Computed values

- CoNi7 (Fm-3m), -1.5% biaxial strain in the (001) plane, other dimensions held: PBEsol mean distance to the nearest neighbour 2.411 Å, shortest distance from Co to its first shell of neighbours 2.411 Å, longest distance from Co to its first shell of neighbours 2.429 Å
- CH6F6N3As (#166), under an applied pressure of 1.5 GPa: r²SCAN+D3(BJ) (remark: doubtful: two programs disagree under rVV10) mean distance to the nearest neighbour 1.326 Å, shortest distance from F to its first shell of neighbours 1.737 Å, longest distance from F to its first shell of neighbours 1.739 Å
- Sn5SSe3Te (#160), with the lattice vectors of Pb5SSe3Te: r2SCAN mean distance to the nearest neighbour 2.925 Å, mean distance from the Sn site to its 6 nearest neighbours 3.117 Å
- Ga12W (#204), with the lattice vectors of WAl12: PBEsol mean distance to the nearest neighbour 2.742 Å, mean distance from the Ga site to its 11 nearest neighbours 2.818 Å